Simulation summary

Formula & Symmetry & System & Theory & Calculated bandgap energy [eV] \\
\hline
Hf3S2SeTe3 & #146 & ε_biax = -2% in the (0001) plane & HSE06+D3(BJ) & 0.0 \\
ordered Sn0.5Ge2.5N4 & #216 & - & DFT-HSE06 & 3.0 \\